First-principles data

the gas-phase dissociation Hf(MeCp)(NMe2)2⁻ → Hf(NMe2)2⁻ + MeCp by ωB97M-V//ωB97X-D3(BJ) (remark: not checked against measurements; more diffuse functions might bind the anion more) => dissociation energy at 0 K 4.22 eV
ZrHfO4 (Pc, #7), interstitial H, polar orthorhombic phase, Hf and Zr in alternate (001) planes, charge 0, spin 1/2, about C1 symmetry, nucleus: O with 2 Hf at 2.12 to 2.27 Å and 2 Zr at 2.14 to 2.22 Å, 2.22 Å from the atom with the most spin by DD-PBE0 on HSE06 geometries (remark: this charge is never the stable one) => isotropic ¹⁷O hyperfine coupling a -11.4 MHz, axial ¹⁷O hyperfine coupling b (A∥ = a + 2b) -6.40 MHz, net spin on the atom (in its Voronoi cell) 0.056 electrons
orthorhombic antipolar Hf0.5Zr0.5O2 (space group No. 61, Pbca) containing magnesium on 3.12% of its cation sites and charge-balancing oxygen vacancies on 1.56% of its O sites, polar-phase (001) in-plane lattice, ε∥ = -3%, this phase in its lowest-energy epitaxial orientation, single quasirandom Zr16Hf15MgO63 supercell by r2SCAN+rVV10 (remark: not checked against measurements) => shortest edge of the pseudocubic cell 4.887 Å, middle edge of the pseudocubic cell 5.084 Å, longest edge of the pseudocubic cell 5.282 Å
a 5-atom Mo cluster on hydroxylated α-Al2O3(0001), with 15.3 bridging OH per nm², lowest form found, unreacted with the surface by DFT (PBEsol) (remark: the same calculation in r2SCAN+rVV10 missed its lab check; rests on an intact structure that is metastable against reacting with the surface; a cluster changed between flat and heaped in this method; the flat form may be barely stable, or a saddle; its magnetic state differs between methods; the flat form isn't level) => binding energy per atom against isolated adatoms (positive if bound) 3.54 eV, energy to detach one atom as an isolated adatom 5.13 eV, energy per atom relative to the bulk metal 3.15 eV, binding energy per atom against free atoms (positive if bound) 3.97 eV, energy to split into adsorbed clusters of 3 and 2 atoms 4.46 eV
Si, C–H defect pair (C_i–H_i), charge 0, spin 1/2, about C1 symmetry, nucleus: Si with 4 Si at 2.36 to 2.43 Å, 5.69 Å from the atom with the most spin by HSE06 hybrid DFT (remark: the isotropic part lacks core polarization) => principal ²⁹Si hyperfine value (smallest in size) -65.6 MHz, principal ²⁹Si hyperfine value (middle in size) -66.0 MHz, principal ²⁹Si hyperfine value (largest in size) -80.1 MHz
gaseous C2H5Cl⁻, doublet, in loosely held pieces, anion of: chloroethane by ωB97X-D3(BJ) => shortest C-H distance 1.085 Å, C-C distance 1.484 Å
the reaction CH3C* → CH2C* + H* on Si-terminated Mo3Si(110) by rev-vdW-DF2 (remark: this method missed its lab check) => activation barrier from the adsorbed reactant 0.55 eV
dissociation of adsorbed CH3CH into adsorbed CH3 and CH on the Al-terminated Al3Ta(110) surface by RPBE//rev-vdW-DF2 => activation barrier from the adsorbed reactant 1.57 eV
gaseous CH3C(O)NCH2, partial pressure 10 Pa in 100 Pa of N2 by unimolecular rate theory on ωB97M(2)//PBE0-D3(BJ) (remark: the same calculation in ωB97M-V missed its lab check on main-group rates; faster routes may be missing) => log10 of an upper bound on the total one-step unimolecular decomposition rate in s⁻¹ (100 °C) -23.3, log10 of an upper bound on the total one-step unimolecular decomposition rate in s⁻¹ (200 °C) -14.4, log10 of an upper bound on the total one-step unimolecular decomposition rate in s⁻¹ (300 °C) -8.6, log10 of an upper bound on the total one-step unimolecular decomposition rate in s⁻¹ (400 °C) -4.8, temperature at which an upper bound on the total one-step unimolecular decomposition rate reaches 0.01 s⁻¹ 505 °C
free-standing (110) slab of tetragonal (P42/nmc) HfO2 with 8 cation layers, H2O adsorbed on both surfaces at 2 per 26 Å² each, indexed to lattice parameters 3.6, 3.6 and 5.2 Å by r2SCAN on r2SCAN+rVV10 geometries (remark: not checked against measurements) => energy of the crystal that it was cut from relative to the bulk monoclinic (P21/c) phase 147.5 meV per cation
gas-phase dissociative electron attachment e⁻ + i-C3F7I → CF3CFICF2 + F⁻, parent molecule: heptafluoro-2-iodopropane by r2SCAN-D4//ωB97X-D3(BJ) (remark: not checked against measurements) => thermochemical threshold energy at 0 K 1.68 eV
cubic BAs (F-43m, #216), interstitial N, N_defect = 1e20 cm^-3, charge state -1, free-carrier scattering omitted by PBEsol (partly with r2SCAN force constants) + T-matrix and Boltzmann transport (remark: the same calculation in r2SCAN missed its lab check on dopants that give free carriers; from a small supercell, whose images affect the defect strongly; rough, as an atom is too loosely held to be harmonic; rough, as it relaxed to another structure than r2SCAN's; that move may be an artifact of one k-point; rough, as its distortion may be an artifact of one k-point) => lattice thermal conductivity at 300 K (with only the defect's force-constant change, as if it had no mass) 204 W/(m K)
quartz-type GeO2, substitutional B impurity at the Ge site, ground-state structure at each charge state q by r2SCAN meta-GGA (remark: not checked against measurements) => relaxation volume (charge -1, Fermi level at the valence band top) -18.4 Å³, relaxation volume (charge -1, Fermi level at the conduction band bottom) -25.1 Å³, slope of the formation energy with tensile biaxial strain in the (001) plane (charge -1, Fermi level at the valence band top) 44 meV/%, slope of the formation energy with tensile strain under uniaxial stress along [100] (charge -1, Fermi level at the valence band top, minimum over orientations) -2 meV/%, slope of the formation energy with tensile strain under uniaxial stress along [100] (charge -1, Fermi level at the valence band top, maximum over orientations) 24 meV/%
TiSi2 (Cmcm), free-standing 0.9 nm thick (010) film, 6 atomic layers, both faces Si-terminated and cut 1.99 Å above the next Ti layer, 300 K, current along [001] by RPBE on rescaled r2SCAN geometries (remark: not checked against measurements) => ballistic conductance per width 9.22 G₀/nm, ballistic conductance per cross-sectional area 0.785 ×10¹⁵ S/m², ratio to the bulk's ballistic conductance per area 2.15, ratio to the bulk's conductivity (at the same constant relaxation time) 1.81
amorphous Si3N4 surface with 4.3 NH2 nm⁻² and 4.3 NH nm⁻², tricarbonyl(2,3-dimethylbutadiene)ruthenium adsorbed on a full inhibitor layer of acetylacetone (enol) (bound by Hacac + NH2* → C5H7O2* + NH3; 3.4 per nm²), less one molecule per cell,, 1.16 nm² supercell by transition-state theory on ωB97M-V//r2SCAN+rVV10 (remark: not checked against measurements; one patch of a glass that a learned potential made; the slab has a lower form; with estimated vibrations) => Arrhenius activation energy of molecular desorption (250 °C) 0.75 eV, log10 of the rate constant of molecular desorption in s⁻¹ (150 °C) 9.5, log10 of the rate constant of molecular desorption in s⁻¹ (250 °C) 11.3, log10 of the rate constant of molecular desorption in s⁻¹ (350 °C) 12.4
InGaZnO4 (amorphous, low density, 4.75 g/cm³), In atom (bonded to 5 O at 2.04 to 2.20 Å), defect-free quenched configuration #6 by r2SCAN meta-GGA (remark: such values missed their lab check, which had only other elements; a learned potential made the glass) => quadrupole coupling C_Q of ¹¹⁵In -153 MHz, field-gradient asymmetry η 0.40